With r2SCAN ΔSCF on r2SCAN+rVV10 geometries, we obtain for an F atom (in CHF2; bonded to C; accepting an H bond from O; one of 2 alike) of reacted CF2 (turned into CHF2 (with H from the slab, on O)) on TiN(111), with a full layer of O in the places of the next N, and H on one O in three (coverage 1.08 per nm²) (remark: not checked against measurements; an idealized termination; other products may be lower) a F 1s BE shift, initial-state part (adsorbate-free surface WF added, reference: F bonded to C in gas-phase CF2) of -1.80 eV.